DFT results

Crystal & Space group & Functional & Self-consistent anisotropy constant K in r2SCAN [MJ/m³] & Self-consistent anisotropy energy per magnetic atom in r2SCAN [meV] \\
\hline
Fe8NiPt7 & P4/mmm & r2SCAN with spin-orbit coupling, self-consistent & 8.88 & 1.340 \\
Hf₂FeAl₃ intermetallic & P6₃/mmc, hexagonal & r2SCAN with spin-orbit coupling, self-consistent & -3.99 & -2.446 \\